Calculated properties

orthorhombic RaLuCuSe3 [No. 63] | r2SCAN+rVV10 | band centre from the valence band top (filled shells, Se 4p): -2.88 eV
orthorhombic BaSr2PbO5 [No. 71] | r²SCAN | quadrupole coupling size (Sr): 52.1 MHz | highest NQR line (Sr): 8.33 MHz | field gradient Vzz (Pb): -5.41 ×10²¹ V/m² | field gradient's asymmetry (Pb): 0.58
tetragonal ZrCuGaGe [No. 129] | r²SCAN | plasma frequency: 5.24 eV | rms Fermi velocity: 6.06 ×10⁵ m/s | resistivity times mean free path: 11.3 ×10⁻¹⁶ Ω m² | lowest plasma frequency: 4.82 eV | highest plasma frequency: 5.45 eV | resistivity times mean free path along best axis: 10.7 ×10⁻¹⁶ Ω m²
monoclinic NaCuZrSe2S [No. 12] | r²SCAN | calculated band gap: 0.47 eV
rhombohedral GdBiTe3 [No. 160] | r2SCAN+rVV10 | net magnetic moment: 0.00 μB/atom
orthorhombic BaCu2Si3 [No. 63] | r²SCAN | elastic constant (C44): 44.8 GPa | elastic constant (C55): 49.4 GPa | elastic constant (C66): 47.0 GPa
Ce2CoIn8 [P4/mmm] | r²SCAN | mean Bader basin volume (Ce): 22.3 Å³ | mean Bader basin volume (Co): 16.4 Å³ | mean Bader basin volume (In): 25.6 Å³
tetragonal CaAu2Al4Si [No. 129] | r²SCAN | shear modulus: 49.5 GPa | Young's modulus: 128 GPa | Poisson ratio: 0.29 | density: 6.29 g/cm³ | hydrostatic bulk modulus: 100 GPa | universal anisotropy index: 0.37